Calculated properties

compound	symmetry	case	functional	remark	result
RhSi	Pnma	Rh_Si	LAK + defect scattering theory	not checked against measurements; only the initial slope, as a whole at.% may add far less	isotropic average of the dilute-limit defect resistivity per at.% 253 μΩ cm per at.%
wurtzite-phase Al0.83Sc0.17N in which 4.17% vacancies on the cation sublattice are compensated by 4.17% vacancies on the nitrogen sublattice	-	stress-free, one quasi-random Al38Sc8N46 cell, single domain	r2SCAN+rVV10	-	piezoelectric stress constant e33 2.15 C/m²; piezoelectric stress constant e31 -0.77 C/m²; piezoelectric stress constant e15 -0.27 C/m²; thin-film piezoelectric stress constant e31,f (clamped) -1.88 C/m²
(01-12) GaF3 with one additional GaF3 unit	-	reaction Ga* + 3 F* + 2 Hhfac(g) → GaF(hfac)2(g) + 2 HF(g) at the added Ga atom (originally bonded to 6 F), 2.01 nm² cell	HSE06-D3(BJ)//r2SCAN+rVV10	r2SCAN+rVV10 missed its lab check on which materials etch	overall reaction energy per atom removed 1.49 eV
InGaZnO4	P2/m	Fe migration by the interstitial mechanism, with its cations ordered, path: the lowest for long-range travel along one line, charge +2	r²SCAN	a rival form or path lies close; the supercell may bias an open shell's anisotropy; not checked against measurements	lowest principal component of the activation elastic dipole tensor, transition state minus the orientation average of the ground state (positive if the crystal expands) -5.3 eV; intermediate principal component of the activation elastic dipole, saddle point minus orientation-averaged ground state (positive if it expands the crystal) -4.6 eV; maximum eigenvalue of the elastic dipole difference P_saddle − ⟨Pgs⟩, with ⟨ ⟩ the average over orientations (positive = expansive) -0.2 eV